| Formula | System | Functional | Remark | Minimum P-Si distance [Å] | Minimum P-Co distance [Å] | q_Bader(P solute) [e] | Change in grain boundary normal expansion with respect to the clean boundary [Å] |
|---|---|---|---|---|---|---|---|
| P substituting for Co at the Σ9 (221)[1-10] symmetric tilt grain boundary in fluorite CoSi2 | 0.79 solute atoms per nm² | r2SCAN meta-GGA | the solute's site lies off the boundary plane | 2.23 | 2.46 | -1.62 | 0.02 |